DFT results

* rhombohedral BaIrNiCu in #160, silver substituting for iridium, 1 out of 8: HSE06 hybrid DFT N(E) within ~0.4 eV of EF 0.319 states/eV per atom
* (010)-oriented monoclinic Li₂PtO₃ surface in #12, t_film = 4.5 Å: r2SCAN meta-GGA ⟨dNN⟩ 1.899 Å, geometric slab thickness excluding atomic radii 2.834 Å, smallest interatomic separation 1.852 Å
* BSeS in P-1: HSE06+D3(BJ) computed largest eigenvalue gap in the neighborhood of the Fermi level 2.610 eV, computed gap between the highest occupied and lowest unoccupied levels 2.610 eV
* (100)-oriented tetragonal Mg₂SnSiAs₄ surface in #82, t_film = 6.0 Å: r2SCAN meta-GGA electron affinity (EA) 3.93 eV
* B20 NiSi in P213, (001) surface, 6.7 Å film: DFT-LDA N(E) within ~0.2 eV of EF 0.376 states/eV per atom
* tetragonal VMoO₅ in #85, sodium substituting for molybdenum, 1 out of 4: vdW-DF-cx (remark: doubtful: it includes the strain energy of another functional's geometry) substitution energy E_sub 3.00 eV
* orthorhombic Si₆CGe₅ in #21, neutral missing germanium atom (site 2 of 3), simulation box of 24 atoms: DFT (PBEsol) computed gap between the highest occupied and lowest unoccupied levels 0.000 eV
* infinite-layer SrCuO₂, scandium substituting for strontium, 1 out of 8: HSE06 hybrid DFT N(E) within ~0.4 eV of EF 0.130 states/eV per atom
* Y₂Pt₄InAl, (10-10) film, thickness ≈ 8 Å, Ag substituted for the outermost Pt: HSE06 hybrid DFT N(E) within ~0.2 eV of EF 0.438 states/eV per atom
* tetragonal MnCoGa₂ in #123, nickel substituting for cobalt, 1 out of 8: r2SCAN meta-GGA (remark: doubtful) N(E) within ~0.4 eV of EF 0.451 states/eV per atom, spin polarization near the Fermi level -12.96 %, net spin magnetic moment per cell 20.44 Bohr magnetons, maximum local spin moment 3.378 Bohr magnetons
* tetragonal TaPd in #129: r2SCAN+rVV10 N(E) within ~0.4 eV of EF 0.554 states/eV per atom
* (010)-oriented monoclinic La₂NiPtO₆ surface in #14, t_film = 5.7 Å: HSE06 hybrid DFT computed bandgap 1.35 eV
* monoclinic Pb₃SSe₂ in #15: DD-r2SCANH computed largest eigenvalue gap in the neighborhood of the Fermi level 0.890 eV, computed gap between the highest occupied and lowest unoccupied levels 0.890 eV
* orthorhombic Y₆RhZn₅ in #65: DFT (PBEsol) incompressibility 74 GPa
* ScCrO4 in I41/amd, (110) surface, 9.5 Å film: DFT (PBEsol) magnetization M 0.17 μ_B/atom
* 6H-BaFeO3 in P63/mmc, B substituting for O (site 1 of 2), 1 in 18: DFT (PBEsol) N(E) within ~0.4 eV of EF 0.387 states/eV per atom, spin polarization near the Fermi level -35.20 %, net spin magnetic moment per cell 18.23 Bohr magnetons, maximum local spin moment 3.123 Bohr magnetons